DFT results

We ran DFT-PBEsol on the band of the O-H stretch of hydrogen-bonded OH bonded to Si (mixed with the O-H stretch of hydrogen-bonded OH bonded to Ge; the lower in wavenumber of 2 such; one mode per cell) at the reacting site before the step Ge-O-H* + Hf(NMe2)4 → Ge-O-Hf(NMe2)3* + HNMe2 (earlier: GeCl4 binds at O-H and loses Cl as HCl, then H2O replaces the grafted group's Cl with OH, releasing HCl (three times)) on α-cristobalite SiO2(101) with 4.9 single silanols per nm² (1.6 nm² cell) (remark: such values missed their lab check in r2SCAN+rVV10) and found that its harm. freq. is 3119 cm^-1.